DFT results

When substitutional indium on the zinc site neighboring a missing oxygen atom (In_Zn–v_O) in B4 ZnO (M_tot = 0 μ_B at q = +3, M_tot = 1 μ_B at q = +2, metastable state at q = +2) is calculated with HISS (remark: one charge is never the lowest (negative U); the pair isn't bound at some charges; one vibration describes it poorly; such values missed their lab check), the SHR in charge state +3, from the geometry of charge state +2 is 75, the effective phonon energy ħΩ in charge state +3, along the +3/+2 configuration coordinate is 20 meV and the effective phonon energy ħΩ in charge state +2, along the +3/+2 configuration coordinate is 15 meV.

When substitutional germanium on the silicon site neighboring a missing oxygen atom (Ge_Si–v_O) in α-quartz SiO2 (N↑ − N↓ equivalent to 0 μB at q = +2 and 1 μB at q = +1) is calculated with DD-r2SCAN (remark: one charge is never the lowest (negative U); an unsure charge correction; one vibration describes it poorly; such values missed their lab check), the SHR in charge state +2, from the geometry of charge state +1 is 100, the effective phonon energy ħΩ in charge state +2, along the +2/+1 configuration coordinate is 20 meV, the SHR in charge state +1, from the geometry of charge state +2 is 100, the effective phonon energy ħΩ in charge state +1, along the +2/+1 configuration coordinate is 31 meV and the 0 K emission peak width (FWHM) for capture of a VBM hole by the +1 charge state is 0.64 eV.